K4YU3S8 (space group R-3m); hybrid DFT (HSE06); theoretical band gap 0.31 eV